DFT results

Q: What does PBEsol give for FeMn2Pt in Pmmm, no. 47 (remark: not the ground state; doubtful)?
A: The DOS within ~0.2 eV of EF is 1.041 states/eV per atom, the mean Fermi velocity ⟨vF⟩ is 2.976 10⁵ m/s, the spin polarisation near the Fermi level is 39.37 % and the maximum local spin moment is 1.386 μ_B.

Task: estimate the PET-OMat-S (machine-learned potential) result for Fe4GeSi3 in R3, no. 146 ((0001) biaxial strain, ε∥ = +3%, ε⊥ = 0).
Answer: elastic strain energy 27.14 meV atom⁻¹ and mean in-plane stress σ∥ (positive = tensile) 11.71 GPa

Q: What does PW91 give for zinc-blende ZnS in F-43m (+1.6% uniaxial strain along [001], other dimensions held)?
A: The calculated band gap is 1.9 eV.
Experimentally, unstrained ZnS (zincblende, F-43m) has a band gap of 3.8 eV (direct).

Task: estimate the HSE06@PBE result for MgCdTe2 in R3m, no. 160.
Answer: calculated band gap 1.9 eV

Task: estimate the LDA result for PbZnO2 in P4mm (-1.2% uniaxial strain along [110]) (remark: doubtful).
Answer: electron effective mass 0.68 m0

Q: What does r²SCAN give for tetragonal CaTiO3 (-1% [110] uniaxial strain)?
A: The average lateral strain is 0.199 %.

Task: estimate the LDA result for 1T-FeCl2.
Answer: DOS within ~0.2 eV of EF 0.820 states/eV per atom, mean Fermi velocity ⟨vF⟩ 1.398 10⁵ m/s, spin polarisation near the Fermi level -100 % and maximum local spin moment 3.439 μ_B
In the lab, FeCl2 (hexagonal, R-3m) shows an ordered moment of 4.4 μB (for Fe, neutron diffraction).

Task: estimate the PBE result for a 2D sheet of Sn2S2SeTe.
Answer: average nearest-neighbor distance 2.694 Å, thickness between the outermost atoms 3.337 Å, cell length a 3.818 Å, b-axis length 6.681 Å and average distance from the Sn site to its 6 nearest neighbors 2.731 Å

Task: estimate the PET-OMat-S (machine-learned potential) result for a 2D sheet of PtO2.
Answer: average in-plane Young's modulus of the sheet 126.7 N/m

Task: estimate the MACE-MPA-0 (machine-learned potential) result for Ni7Al2Ga2 in P-6m2, no. 187.
Answer: mean atomic volume 12 A^3/atom

Q: What does HSE06 give for Mg3S2Se in Cm, no. 8?
A: The calculated lowest direct bandgap is 4.042 eV.

Q: What does PET-OMAD-S (machine-learned potential) give for CaAl2Ge2 in P-3m1 (+1.6% uniaxial strain along [0001])?
A: The elastic strain energy is 1.425 meV atom⁻¹ and the longitudinal stress in uniaxial tension (+) or compression (−) is 1.343 GPa.

Q: What does PBE give for Pb2LaTaO6 in Amm2, no. 38 (remark: doubtful)?
A: The directionally averaged hole effective mass (harmonic mean) is 1.009 m0.

Q: What does PBE give for Ni3Al4 in C2/m (+1% uniaxial strain along [010])?
A: The DOS within ~0.2 eV of EF is 0.502 states/eV per atom.

Q: What does PET-OMat-S (machine-learned potential) give for Nb3V3SnGe in Pmm2, no. 25 (remark: without LO-TO splitting)?
A: The ω_max(Γ) is 249 cm^-1.

Task: estimate the PET-OMat-S (machine-learned potential) result for CdIBr in P4/nmm, no. 129.
Answer: mean atomic volume 33 A^3/atom

Task: estimate the PBE result for RuCoNiSi6 in P3m1, no. 156 (under 4.5 GPa pressure).
Answer: mean atomic volume 13 A^3/atom

Q: What does PBEsol give for CsAs4F13 in I-4?
A: The calculated lowest direct bandgap is 5.471 eV.

Task: estimate the PET-OMat-S (machine-learned potential) result for CdMnSe2 in R3m (remark: not the ground state).
Answer: C44 11.41 GPa, ν (Hill average) 0.371, longitudinal acoustic velocity (polycrystalline average) 3.588 km s⁻¹, shear sound speed (polycrystalline) 1.622 km s⁻¹ and elastic Debye temperature θD 179.9 K

Task: estimate the PBEsol result for PbMo3C2Ge2 in Cmm2.
Answer: DOS within ~0.2 eV of EF 0.687 states/eV per atom

Task: estimate the PBE result for CaZnAsI in R3m, no. 160.
Answer: bulk modulus K 20 GPa

Q: What does PBE give for AlCu in Pmmn?
A: The d_max from Al to its first coordination shell is 2.876 Å.

Q: What does GW (G₀W₀@PBE) give for GeO2 in P41212, no. 92 (under 6 GPa pressure)?
A: The calculated lowest direct bandgap is 5.596 eV.
Experiment gives GeO2 (rutile, P42/mnm) at ambient pressure a band gap of 4.68 eV.

Task: estimate the MACE-MPA-0 (machine-learned potential) result for LaGa2 in P6/mmm, no. 191 (fixed YGa2 cell).
Answer: Hill-averaged shear modulus GH 44.53 GPa, E_VRH 114.2 GPa, C11 196.3 GPa, C12 59.64 GPa, C13 80.36 GPa and C33 75.10 GPa